DFT results

- film of TaSi$_2$ on AlGaSb$_2$(001): r²SCAN interface energy per unit area 1.75 J/m^2
- amorphous SiO2/largely crystalline HfO2 with an oxide layer of 50% Ce and 50% Gd, at 10.9×10¹⁴ cations/cm²: r2SCAN with HSE06's opening (remark: a learned potential made the glass; this method failed its lab check; 4f levels left out) calculated band gap of the slab 2.696 eV
- Cmmm Ta5B6(111) on P63/mmc LaSeF(10-10): r2SCAN+rVV10 shortest nearest-neighbour distance across the interface 1.99 angstrom, interface dipole potential 0.70 eV
- Ti$_2$AlN(0001)/CsAu(110) stack: r2SCAN+rVV10 shortest nearest-neighbour distance across the interface 2.62 angstrom, interface dipole potential 2.73 eV
- K$_2$Pt(110)/Y$_2$MoO$_6$(010) stack: r2SCAN+rVV10 separation work 0.76 J/m^2, shortest nearest-neighbour distance across the interface 2.52 angstrom, interface dipole potential -1.94 eV
- Nb3In on AlGaN2(000-1): r²SCAN interface energy per unit area 0.27 J/m^2
- junction between CdSe and InGaAs (In content 87.5%) on a (110) In$_{0.875}$Ga$_{0.125}$As substrate: HSE06 with spin–orbit coupling valence band offset (CdSe relative to In$_{0.875}$Ga$_{0.125}$As) -0.771 eV, calculated E$_g$(CdSe) 1.369 eV, calculated E$_g$(In$_{0.875}$Ga$_{0.125}$As) 0.340 eV
- film of Ta$_3$Sn on SiGe(110): r2SCAN with HSE06 band edges (remark: this method failed its lab check) electron Schottky barrier 0.57 eV, hole Schottky barrier 0.47 eV
- largely disordered Ni$_3$Pb/a-ZrO$_2$ gate stack, with 7 O/nm² at the interface: r²SCAN (remark: a learned potential made the glass; this method failed its lab check) gate electrode EWF 4.975 eV
- AgInSe$_2$(103)/SiSe$_2$(110) stack: r2SCAN+rVV10 separation work 0.23 J/m^2, shortest nearest-neighbour distance across the interface 2.72 angstrom, interface dipole potential 0.61 eV
- Ga substituting for Si at the Si(111)/SiO$_2$ interface (abrupt model), 1.95×10¹⁴ per cm²: r²SCAN (remark: a nearly equal site gives another shift; an idealized interface; this method failed its lab check) segregation energy relative to bulk silicon -0.22 eV
- I4/mcm Fe2B(211) on Pmc21 AlInN2(010) [wurtzite (10-10)]: r2SCAN+rVV10 (remark: this method failed a lab check: work of separation) separation work 2.75 J/m^2
- film of Pt$_5$Ga$_3$ on Ge(111): r²SCAN interface energy per unit area 0.34 J/m^2
- P3121 BaZnO2(10-10) on P-6c2 BaTiSi3O9(0001): r2SCAN+rVV10 shortest nearest-neighbour distance across the interface 1.61 angstrom, interface dipole potential -1.03 eV
- junction between AlGaSb (Al content 50%) and AlGaSb (Al content 62.5%) on a (001) GaSb substrate: HSE06 with spin–orbit coupling conduction band offset (Al$_{0.625}$Ga$_{0.375}$Sb relative to Al$_{0.5}$Ga$_{0.5}$Sb) 0.061 eV, valence band offset (Al$_{0.5}$Ga$_{0.5}$Sb relative to Al$_{0.625}$Ga$_{0.375}$Sb) 0.056 eV, calculated E$_g$(Al$_{0.5}$Ga$_{0.5}$Sb) 1.184 eV, calculated E$_g$(Al$_{0.625}$Ga$_{0.375}$Sb) 1.302 eV
- junction between Zn$_{0.1875}$Mg$_{0.8125}$S$_{0.5625}$Se$_{0.4375}$ and Zn$_{0.8125}$Mg$_{0.1875}$S$_{0.25}$Se$_{0.75}$ on a (001) ZnSe substrate: HSE06 with spin–orbit coupling conduction band offset (Zn$_{0.8125}$Mg$_{0.1875}$S$_{0.25}$Se$_{0.75}$ relative to Zn$_{0.1875}$Mg$_{0.8125}$S$_{0.5625}$Se$_{0.4375}$) -0.266 eV, valence band offset (Zn$_{0.1875}$Mg$_{0.8125}$S$_{0.5625}$Se$_{0.4375}$ relative to Zn$_{0.8125}$Mg$_{0.1875}$S$_{0.25}$Se$_{0.75}$) -0.702 eV, calculated E$_g$(Zn$_{0.1875}$Mg$_{0.8125}$S$_{0.5625}$Se$_{0.4375}$) 3.614 eV, calculated E$_g$(Zn$_{0.8125}$Mg$_{0.1875}$S$_{0.25}$Se$_{0.75}$) 2.647 eV
- Pt_Ti at the C54-TiSi$_2$(010)/Si(001) interface, 1.35×10¹⁴ per cm²: HSE (remark: another sort of site lies lower; an idealized interface; the same calculation in r2SCAN failed its lab check) barrier height for electrons (Φ$_B$,n) 0.44 eV, p-type Schottky barrier height 0.71 eV
- film of Ti$_3$Ga on H-terminated diamond(111): r2SCAN with HSE06 band edges (remark: this method failed its lab check) electron Schottky barrier 4.57 eV, hole Schottky barrier 0.73 eV
- monolayer antimonene in contact with Pt(110): r2SCAN+rVV10 with HSE06 band edges (remark: the sheet didn't stay whole; this method failed a lab check: a barrier's change between two contacts, against spectra) electron Schottky barrier 0.823 eV, hole Schottky barrier 0.646 eV
- junction between AlAsP (P content 68.75%) and ZnS$_{0.6875}$Se$_{0.0625}$Te$_{0.25}$ on a (110) Ge substrate: HSE06 with spin–orbit coupling valence band offset (AlAs$_{0.3125}$P$_{0.6875}$ relative to ZnS$_{0.6875}$Se$_{0.0625}$Te$_{0.25}$) 0.128 eV, calculated E$_g$(AlAs$_{0.3125}$P$_{0.6875}$) 1.987 eV, calculated E$_g$(ZnS$_{0.6875}$Se$_{0.0625}$Te$_{0.25}$) 2.134 eV
- film of LaOs$_2$ on GaN(10$\bar{1}$0): r2SCAN with HSE06 band edges (remark: this method failed its lab check) electron Schottky barrier 0.78 eV, hole Schottky barrier 2.38 eV
- P4/nmm LaOCl(001) on P-6m2 WC(10-10): r2SCAN+rVV10 (remark: this method missed its lab check) film electronic permittivity (out-of-plane) 3.95
- In(101) on SrVO3(110) (cubic perovskite structure): r2SCAN+rVV10 ideal work of separation (W$_{sep}$) 0.62 J/m^2, adhesion work (no more than twice the surface energy of the metal) 0.62 J/m^2, equilibrium wetting angle θ$_{eq}$ 79 °, metal–substrate distance 2.32 angstrom
- hexagonal MoS$_2$(0001) on Rb$_2$PtC$_2$(10$\bar{1}$0): r2SCAN+rVV10 with HSE06 band edges valence band offset (MoS$_2$ relative to Rb$_2$PtC$_2$) -1.05 eV, conduction band offset (MoS$_2$ relative to Rb$_2$PtC$_2$) -1.10 eV
- Nb3Pb on AlGaN2(10-10): r2SCAN with HSE06 band edges (remark: this method failed its lab check) electron Schottky barrier 1.85 eV, hole Schottky barrier 2.34 eV
- Cu$_2$ZnSiTe$_4$(110) on Ag$_2$SeO$_4$(011): r2SCAN+rVV10 with HSE06 band edges valence band offset (Cu$_2$ZnSiTe$_4$ relative to Ag$_2$SeO$_4$) 1.45 eV, conduction band offset (Cu$_2$ZnSiTe$_4$ relative to Ag$_2$SeO$_4$) 0.30 eV
- CoSn$_2$(110)/PtSn$_2$(111) stack: r2SCAN+rVV10 separation work 1.56 J/m^2, shortest nearest-neighbour distance across the interface 2.42 angstrom, Φ(CoSn$_2$) − Φ(PtSn$_2$) 0.19 eV
- Tb(0001)/In$_4$Sn$_3$O$_{12}$(01$\bar{1}$) stack: r2SCAN+rVV10 (remark: this method failed a lab check: work of separation) separation work 3.63 J/m^2
- BaMg$_2$Sb$_2$(10$\bar{1}$1) on BaSiN$_2$(010): r2SCAN+rVV10 with HSE06 band edges valence band offset (BaMg$_2$Sb$_2$ relative to BaSiN$_2$) 0.94 eV, conduction band offset (BaMg$_2$Sb$_2$ relative to BaSiN$_2$) -2.03 eV
- film of ZrTe$_3$ on In$_2$AsP(001): r²SCAN interface energy per unit area 0.31 J/m^2
- film of CaBi$_2$ on Ge(110): r²SCAN interface energy per unit area 0.25 J/m^2
- film of Sc$_3$Si$_5$ on Si(001), with S segregation: r2SCAN with HSE06 band edges (remark: this method failed its lab check) electron Schottky barrier 0.07 eV, hole Schottky barrier 1.05 eV